Calculations on crystalline InGaZnO4 (R3m) at a substitutional Pb doping level of 3.1×10²¹/cm³ (Ga-site fraction 25%) (crystal with separate Ga and Zn layers, neutral dopants in a periodic supercell, undoped r2SCAN lattice parameters, without SOC) with HSE06 on r²SCAN geometries (remark: not checked against measurements; its carriers are neither clearly free nor bound) yield a calculated mean energy of the majority-spin Pb s level in the gap (above the valence band edge) of 2.47 eV, a calculated bottom of the majority-spin Pb s level in the gap (above the valence band edge) of 2.29 eV, a calculated top of the majority-spin Pb s level in the gap (above the valence band edge) of 2.71 eV, a filling of the majority-spin Pb s level in the gap of 96 % and a share on Pb of the majority-spin Pb s level in the gap of 38 %.